Computed values

formula, symmetry, functional, result
RbBaNpS4, I4mm, HSE06 hybrid DFT, computed minimum vertical gap between the valence and conduction bands 1.52 eV
orthorhombic CuCr2PuO8, "Cmmm, no. 65", HSE06 hybrid DFT, computed minimum vertical gap between the valence and conduction bands 0.82 eV
monoclinic KPHSe3, "C2/m, no. 12", HSE06 hybrid DFT, computed minimum vertical gap between the valence and conduction bands 1.94 eV; computed band gap with SOC 1.82 eV
KLiPuCl6, P-31c, r2SCAN+rVV10, computed minimum vertical gap between the valence and conduction bands 1.33 eV; computed band gap with SOC 1.36 eV
monoclinic MnN4H8Cl2, "C2/m, no. 12", HSE06 hybrid DFT, computed minimum vertical gap between the valence and conduction bands 4.96 eV
RbEuPSe4, P21/m, HSE06 hybrid DFT, computed minimum vertical gap between the valence and conduction bands 1.57 eV
triclinic C16H10N4, "P-1, no. 2", HSE06 hybrid DFT, computed minimum vertical gap between the valence and conduction bands 2.53 eV; computed band gap with SOC 2.53 eV
monoclinic Ac2FeInO6, "C2/m, no. 12", r2SCAN+U, computed minimum vertical gap between the valence and conduction bands 2.45 eV; computed band gap with SOC 2.44 eV